Computed values

Q: What does harmonic transition-state theory on rev-vdW-DF2 give for the reaction H2* → 2 H* on Mo(321) precovered with 6.3 I per nm² (1.11 nm² cell) (remark: this method missed its lab check on clean surfaces' barriers; getting through the layer probably has a higher barrier; the saddle is mainly another motion than the bond's breaking)?
A: The log10 of the backward rate constant in s⁻¹ (300 °C, per site at unit coverages) is 2.6 and the log10 of the reaction probability per collision from the gas (300 °C, if the layer doesn't block it) is -2.3.

Task: estimate the harmonic transition-state theory on rev-vdW-DF2 result for RuH(PF3)4(a) → Ru(PF3)4(a) + H(a) on the Ru(0001) facet (remark: this method missed its lab check on barriers).
Answer: log10 of the backward rate constant in s⁻¹ (300 °C, per site at unit coverages) 9.3